First-principles data

C9H11O3N in P1
functional: r²SCAN+rVV10
nearest-neighbour H–O distance: 0.99 Å
nearest-neighbour H–N distance: 1.02 Å
nearest-neighbour C–H distance: 1.08 Å
nearest-neighbour C–O distance: 1.24 Å
nearest-neighbour C–C distance: 1.39 Å

C9H12N4O2S in C2/m
functional: r²SCAN+rVV10
nearest-neighbour H–N distance: 1.03 Å
nearest-neighbour C–H distance: 1.08 Å
nearest-neighbour C–O distance: 1.20 Å
nearest-neighbour C–N distance: 1.33 Å
nearest-neighbour C–S distance: 1.67 Å

AcCs2GaI6 in C2/m
functional: r²SCAN+rVV10
nearest-neighbour Ga–I distance: 3.18 Å
nearest-neighbour Ac–I distance: 3.24 Å
nearest-neighbour Cs–I distance: 3.80 Å

AlNb in Cmmm
functional: r2SCAN
nearest-neighbour Al–Al distance: 2.82 Å
nearest-neighbour Nb–Nb distance: 2.82 Å

HfRh6Sb in P4/mmm
functional: r2SCAN
nearest-neighbour Hf–Rh distance: 2.77 Å
nearest-neighbour Rh–Rh distance: 2.77 Å
nearest-neighbour Rh–Sb distance: 2.77 Å

Rh4Sc3Si4 in Immm
functional: r2SCAN
nearest-neighbour Rh–Si distance: 2.37 Å
nearest-neighbour Sc–Si distance: 2.78 Å

AlCaZn17 in R3m
functional: r2SCAN
nearest-neighbour Zn–Zn distance: 2.52 Å
nearest-neighbour Zn–Al distance: 2.74 Å
nearest-neighbour Ca–Zn distance: 3.10 Å

K2LiNpBr6 in P21/c
functional: r²SCAN+U
nearest-neighbour Li–Br distance: 2.74 Å
nearest-neighbour Np–Br distance: 2.90 Å
nearest-neighbour K–Br distance: 3.30 Å